{"formula": "YCo4Ga", "sg": "P6/mmm", "xc": "r²SCAN", "electrons per atom (filled shells, Y 4d)": 2.3, "band centre from the Fermi level (filled shells, Y 4d) [eV]": -2.66, "electrons per atom (filled shells, Co 3d)": 7.8, "band centre from the Fermi level (filled shells, Co 3d) [eV]": -2.65, "electrons per atom (filled shells, Ga 4s)": 1.3, "band centre from the Fermi level (filled shells, Ga 4s) [eV]": -7.32}